At the DFT (LDA) level, pseudobrookite MgTi2O5 shows an energy of formation of -3.41 eV per atom. As measured, it has a formation enthalpy of -2509.3 kJ/mol (298 K, solution calorimetry). At the LAK level, VMnIn in I4mm (remark: doubtful: it includes the strain energy of another functional's geometry) shows an energy of formation of 0.39 eV per atom. At the r2SCAN+D3(BJ)-ATM level, In4Bi3SbS12 in Pm shows an energy of formation of -0.67 eV per atom. At the r2SCAN+SOC level, TaIrRhAl in I-4m2 shows an energy of formation of -0.84 eV per atom. According to DFT (r2SCAN), CaIn2SiGe in C2/m has an energy of formation of -0.29 eV per atom. At the DFT (r2SCAN) level, K2S in Fm-3m shows an energy of formation of -1.26 eV per atom. In the lab, K2S (Fm-3m) shows a formation enthalpy of -380.7 kJ/mol (298 K). According to r2SCAN+D3(BJ), TeAsF in P3m1 has an energy of formation of -0.83 eV per atom. At the AM05+SOC level, LaAlSn in P-6m2 shows an energy of formation of -0.60 eV per atom.